DFT results

compound, space group, system, theory, remark, top optical phonon [cm⁻¹]
BaPbCdO2Br2, Cm, -, HSEsol, without LO-TO splitting, 521
TiSnTe4, P2/m, under 1.5 GPa, optB88-vdW, without LO-TO splitting, 234
IrWGe, F-43m, -, HSE06, without LO-TO splitting, 222
CuNaS, P-6m2, -, PET-OMat-S (machine-learned potential), without LO-TO splitting, 265
beta-GaCo, -, "uniaxial ε_[001] = +2%, ε⊥ = 0", LDA, without LO-TO splitting, 241
Ti3PtN, Pm-3m, on the lattice of Cr3PtN, HSE06, without LO-TO splitting, 952
GaInCu2Se2S2, Fmm2, uniaxial [010] strain of -2.25%, r2SCAN, without LO-TO splitting, 330
CdAsO2Cl, P21/m, -, PBEsol, without LO-TO splitting, 642
SnGe4C, I-4m2, at 3 GPa, HISS, without LO-TO splitting, 570
Ti3S4Se2, P3m1, lattice parameters set to Ge3S4Se2 values, r2SCAN+rVV10, without LO-TO splitting, 379
Pd5Sn7, I4mm, "-4.5% uniaxial strain along [100], other dimensions held", r2SCAN, without LO-TO splitting, 218
Al4W2Nb5Ti, I4mm, -, r2SCAN, without LO-TO splitting, 336
CrIr5, Cmmm, on the lattice of CrCu5, PBEsol, without LO-TO splitting, 338
WOCl4, I4, "(001) in-plane biaxial strain of +1%, no out-of-plane cell relaxation", r2SCAN+rVV10, without LO-TO splitting, 820
BaHfF6, R-3m, -, r2SCAN+D3(BJ)-ATM, without LO-TO splitting, 611
AgCu5, P4/mmm, at 10 GPa, BEEF-vdW, without LO-TO splitting, 259